First-principles data

Li2YScS4 (P2/m); LDA; average volume per atom: 17.9 Å^3/atom
RuCo3Ni4Ge4 (P3m1); r2SCAN; average volume per atom: 11.9 Å^3/atom